TiSnS2Se2 (P2/m), sheet, 1 layer by PBE+D3(BJ) -> average nearest-neighbour interatomic distance 2.528 angstrom, thickness t measured between outermost atomic centres 3.275 angstrom, length of lattice vector a 3.534 angstrom, b-axis length 6.423 angstrom
Hf3TiS8 (P-3m1), sheet, 2 layers by hybrid DFT (HSE06) -> ionization potential 6.7 eV
Hg<sub>3</sub>S<sub>2</sub>Te (11-20) (P3m1, No. 156), 4.4 Å thick film by DFT (r2SCAN) -> γ<sub>surf</sub> 0.1 J/m^2
InGaBP<sub>3</sub> (11-20) (P3m1, No. 156), 3.7 Å thick film by PW91 (remark: doubtful: it includes the strain energy of another functional's geometry) -> γ<sub>surf</sub> 0.3 J/m^2
In<sub>2</sub>AlAs<sub>3</sub> (P3m1, No. 156), substitutional Ge on the As site (site 5 of 6), substituted fraction x = 1/24 by PET-OMat-S (machine-learned potential) -> energy of substitution 1.1 eV
rock-salt SnTe (Fm-3m, No. 225) by DFT (PBEsol) -> length of lattice vector a 6.286 angstrom, mass per unit volume 6.586 g cm⁻³, average nearest-neighbour interatomic distance 3.143 angstrom, closest atom–atom distance 3.143 angstrom [expt.: a = 6.31 Å (rocksalt), density = 6.48 g/cm³]
Bi<sub>4</sub>Sb<sub>4</sub>S<sub>6</sub>Te<sub>3</sub>Se<sub>3</sub> (Pm, No. 6) by PET-OMat-S+D3(BJ) (machine-learned potential) -> Voigt–Reuss–Hill shear modulus 17.04 GPa, polycrystalline Young's modulus (Hill) 44.10 GPa, frequency of the highest optical mode at Γ in the computed cell 244.8 cm^-1, alloy formation enthalpy from the Cm parent compounds Bi<sub>2</sub>Sb<sub>2</sub>S<sub>3</sub>Se<sub>3</sub> and Bi<sub>2</sub>Sb<sub>2</sub>S<sub>3</sub>Te<sub>3</sub> 9.284 meV atom⁻¹, Poisson's ratio (Hill) 0.294
Ge<sub>2</sub>SiN<sub>4</sub> (010) (P2<sub>1</sub>/m, No. 11), 7.6 Å thick film by DFT (PBE) -> computed direct band gap 1.039 eV
Cu3Au-type VIr<sub>3</sub> (111), 4.4 Å thick film by DFT (r2SCAN) -> E<sub>vac</sub> − E<sub>F</sub> 5.1 eV
Au2Ag (Immm), (010) surface, 10.2 Å film by DFT-LDA (remark: doubtful: it includes the strain energy of another functional's geometry) -> γ<sub>surf</sub> 1.4 J/m^2
Tl<sub>2</sub>CO (P3m1, No. 156) by DFT (PBE) -> density of states N(E) averaged over approximately E<sub>F</sub> ± 0.2 eV 0.230 states/eV per atom
TiCrS<sub>2</sub> (P-3m1, No. 164) by DFT (PBE) -> density of states N(E) averaged over approximately E<sub>F</sub> ± 0.2 eV 0.808 states/eV per atom, mean Fermi speed 2.991 10⁵ m/s, near-E<sub>F</sub> spin polarization -13.32 %, largest local spin magnetic moment μ<sub>spin</sub> 2.633 μB
LiNiO<sub>2</sub> (001) (I4<sub>1</sub>/amd, No. 141), 8.3 Å thick film by PET-MAD-S 1.6 (machine-learned potential) -> γ<sub>surf</sub> 1.6 J/m^2
Sn<sub>2</sub>BiSb<sub>3</sub>Te<sub>8</sub> (Pm, No. 6), two-dimensional (2D) nanosheet, thickness 1 layer by PBE0@PBE -> computed E<sub>g</sub> 1.4 eV
CuInSSe (010) (Cc, No. 9), 8.1 Å thick film by optB88-vdW -> E<sub>vac</sub> − E<sub>CBM</sub> 4.6 eV
PdTeSe (11-20) (P3m1, No. 156), 3.9 Å thick film by rev-vdW-DF2 -> γ<sub>surf</sub> 0.7 J/m^2